Computed values

O on S's site next to a vacancy of Mo in 2H-MoS2 in P63/mmc was studied in r2SCAN (remark: O_S–v_Mo(-3) may not be converged; at or just beyond a band edge in HSE06), where its (3-/2-) defect level above the top of the valence band equals 0.98 eV. Within r2SCAN, a (1 0 0)-oriented orthorhombic YbAu surface in No. 62 (top layer Au, then Yb) is found to have a surface relaxation Δz of the outer Au atoms (relative to the slab center, outward positive) of -0.19 angstrom. O on P's site in MgSiAsP in Cc (in the growth that favours it most) was studied in r2SCAN with HSE06 band edges, where its formation energy ΔE_f with the Fermi level at the center of the bandgap equals 2.13 eV. Within r2SCAN, a random alloy of Sn0.881Ti0.119O2 in P42/mnm is found to have an avg. NN spacing (Sn–O) of 2.06 angstrom and an avg. NN spacing (Ti–O) of 1.98 angstrom.